DFT results

Q: What does r2SCAN give for monoclinic Y5Ta2O12 (#12)?
A: The volume is 13.4 Å³/atom.

Q: What does r2SCAN+U give for triclinic Li5Ni3Mn2O10 (#2)?
A: The shear modulus is 91 GPa and the Young's modulus is 225 GPa.

Task: estimate the r2SCAN result for tetragonal Mn3Ni (#115) (remark: the magnetic order is undecided).
Answer: net magnetic moment 0.00 μB/atom

Q: What does HSE06 with spin-orbit coupling where it matters, at 300 K give for ScInN2 (Pna21)?
A: The density-of-states mass of the electrons in HSE06 is 0.46 mₑ.

Q: What does GW (G0W0 from r2SCAN) give for orthorhombic GeAsSe (#52) (start: r²SCAN)?
A: The calculated band gap is 2.55 eV.

Q: What does HSE06 give for orthorhombic Zn2AlO2N (#36)?
A: The net magnetic moment is 0.00 μB/atom.

Task: estimate the r2SCAN result for tetragonal PrPdSb2(201) surface (#129).
Answer: work function 4.37 eV

Task: estimate the r2SCAN+rVV10 result for tetragonal PtCd2In (#136).
Answer: bulk modulus 87 GPa

Task: estimate the r2SCAN result for hexagonal TiPo (#194).
Answer: largest atomic moment 1.55 μB, magnetisation 0.00 T and size of the spin polarisation at Fermi level 0.00 %

Task: estimate the r2SCAN result for γ-Ti3O5.
Answer: elongation of the equilibrium shape 1.08, share of the equilibrium shape on its main form of face 24 %, mean surface energy of the equilibrium shape 1.255 J/m², formation energy of a 5 nm particle -3.119 eV per atom and sphericity of the equilibrium shape 0.94

Task: estimate the r2SCAN result for hexagonal Ti3C2P(10-12) surface (#194).
Answer: surface energy 2.18 J/m2

Task: estimate the r2SCAN result for an isolated Zn solute atom in cubic TiTa3C4 (#221).
Answer: heat of solution of Zn on Ti's site 2.44 eV, heat of solution of Zn on Ti's site at saturation 2.44 eV and change of volume by one atom of Zn on Ti's site 1.2 Å³

Q: What does r2SCAN give for tetragonal SrPd4Pb2 (#140)?
A: The density is 10.31 g/cm³, the energy above competing phases is -6 meV/atom, the cohesive energy is 3.90 eV/atom and the states at Fermi level is 0.43 per eV per atom.

Q: What does r2SCAN+rVV10 give for BaSn2S3 (P21/m)?
A: The bulk modulus is 35 GPa.

Task: estimate the r2SCAN+rVV10 result for orthorhombic Rb2InGe4As7 (#31).
Answer: net magnetic moment 0.00 μB/atom

Q: What does the study of doping limits (r2SCAN, against HSE06's band edges) give for double perovskite Ba2MgMoO6?
A: The p-type doping limit above the valence-band top is 1.14 eV, the n-type doping limit below the conduction-band bottom is -0.73 eV and the lower doping limit is -0.73 eV.

Task: estimate the r2SCAN result for triclinic Al15Sn8NbO32 (#1).
Answer: formation energy -2.61 eV/atom

Task: estimate the PET-MAD, in a cluster expansion on structures that the potential relaxed and DFT didn't result for tetragonal Cu2InBS4 (#82) (pair: Cu In).
Answer: ordering energy by a learned potential's cluster expansion 62 meV per atom

Task: estimate the r2SCAN result for orthorhombic Zr4Co2Cd2In3 (#55).
Answer: shear modulus 43 GPa and Young's modulus 112 GPa

Task: estimate the the study of doping limits (r2SCAN+rVV10, against HSE06's band edges) result for MgHg3Te4 (P-43m).
Answer: n-type doping limit below the conduction-band bottom -0.23 eV and p-type doping limit above the valence-band top -0.01 eV

Q: What does r2SCAN+D4 give for rhombohedral Li2HfI6(2-1-16) surface (#148)?
A: The surface energy is 0.16 J/m2.

Task: estimate the r2SCAN+rVV10 result for Li2Pd3Sn2 (R3m).
Answer: shear modulus 41 GPa and Young's modulus 108 GPa

Q: What does an optimally tuned hybrid give for orthorhombic MgSiO3 (#60)?
A: The calculated band gap is 8.67 eV.
In experiments on MgSiO3 (enstatite, Pbca), the band gap is 8.8 eV (300 K, normal-incidence specular reflectance).

Q: What does r2SCAN give for tetragonal Ag8Se (#139)?
A: The net magnetic moment is 0.00 μB/atom.